First-principles data

clean RuAl(110) surface, Cl atom (bonded to Ru of the surface) of intact adsorbed SnCl4, at a coverage of 1.00/nm² by r2SCAN+rVV10 (remark: partly dissociated, with a bond stretched by over 18%; at best metastable, as a reacted form is lower) -> chlorine–ruthenium bond distance to the surface 2.38 Å, Δz above the uppermost heavy atom of the adsorbate-free surface 2.5 Å